{"formula": "nickel sulfate", "sg": "#63", "xc": "DFT (r2SCAN)", "largest spin moment on one atom [μB]": 1.730, "expt.": "ordered moment 2.1 μB (CrVO4 type, for Ni, neutron diffraction)"}
{"formula": "ordered Al0.5Ga0.5N", "sg": "#123", "case": "uniaxial strain ∥ [110]: +1%, transverse dimensions constant", "xc": "DFT-PBEsol", "mean distance to the nearest neighbour [Å]": 2.070, "shortest distance from Al to its first shell of neighbours [Å]": 2.070, "longest distance from Al to its first shell of neighbours [Å]": 2.091}
{"formula": "Cu2GaBS4", "sg": "#82", "xc": "DFT-PBEsol", "hole mass (harmonic mean over directions) [m_e]": 0.827}
{"formula": "ScBi2AlO6", "sg": "#146", "xc": "DFT-PBE", "mean electron effective mass [electron masses]": 1.00}
{"formula": "Hf2Nb2CN3", "sg": "Pm", "xc": "SCAN", "density of states within about 0.2 eV of the Fermi level [states/eV per atom]": 0.248}
{"formula": "SnOS", "sg": "#129", "case": "with the lattice vectors of MoOS", "xc": "PBE+D3(BJ)", "density of states within about 0.2 eV of the Fermi level [states/eV per atom]": 0.395}
{"formula": "Be3MnCoZn3", "sg": "#115", "case": "under +4.5% shear between [110] and [001]", "xc": "DFT (r2SCAN)", "computed band gap [eV]": 0.00}
{"formula": "A15 V3Pb", "sg": "Pm-3n", "case": "+1.6% uniaxial strain along [111]", "xc": "LDA (VWN)", "density of states within about 0.2 eV of the Fermi level [states/eV per atom]": 1.390}
{"formula": "SnAg2Cd", "sg": "#225", "case": "under 12 GPa", "xc": "DFT (r2SCAN)", "density of states within about 0.2 eV of the Fermi level [states/eV per atom]": 0.305}
{"formula": "Ga2AlBi3", "sg": "#164", "xc": "DFT-PBEsol", "formation energy [eV per atom]": 0.13}
{"formula": "ordered Ge0.25Si0.75O2", "sg": "#143", "case": "+1.6% uniaxial deformation along [0001]", "xc": "DFT-PBEsol", "volume [Å³ per atom]": 16.3}
{"formula": "Pb3ZrTi2O9", "sg": "#99", "xc": "DFT (r2SCAN)", "computed smallest direct gap [eV]": 2.407}